Computed values

HSEsol predicts that monoclinic MnSnS3 (P21/m) (FM spin arrangement) has a calculated energy gap of 0.0 eV.
PBEsol gives SrPdNiZn5 (Imm2) a calculated energy gap of 0.0 eV.
LDA gives monoclinic Ge10SiC (Cm) (under 4 GPa) a calculated energy gap of 0.0 eV.
sX-LDA predicts that 1T-TiS2 (uniaxial strain ε = +2% along [0001]) has a calculated energy gap of 0.4 eV. In experiments on unstrained TiS2 (P-3m1), the band gap is 0.2 eV (approximate, degenerate semiconductor).